Calculated properties

Q: What does derived from harmonic phonons (r2SCAN+U, with PBEsol+U's Born charges) give for layered LiCrO2 (R-3m)?
A: The harmonic heat capacity per volume at 298 K by r2SCAN+U is 3.46 MJ/(m³·K).